DFT results

r2SCAN+rVV10 run on a shorted capacitor of polar (Pca21) Hf0.5Zr0.5O2 (001) between Ti-ended TiN(111) electrodes, 8 cation planes thick, ordered alloy, rock-salt TiN strained to fit the film, single domain, polarization counted from cubic fluorite, with Al in place of all the outermost cations and 1/2 O removed for each outermost cation at its top interface, polarized toward the top interface, planes counted from the interface that the polarization points away from (remark: not checked against measurements; an interface reacted) finished: out-of-plane polar displacement of cations relative to anions in cation layer 2 = 0.26 angstrom, out-of-plane polar displacement of cations relative to anions in cation layer 3 = 0.27 angstrom, out-of-plane polar displacement of cations relative to anions in cation layer 4 = 0.27 angstrom, out-of-plane polar displacement of cations relative to anions in cation layer 5 = 0.27 angstrom, out-of-plane polar displacement of cations relative to anions in cation layer 6 = 0.28 angstrom, out-of-plane polar displacement of cations relative to anions in cation layer 7 = 0.27 angstrom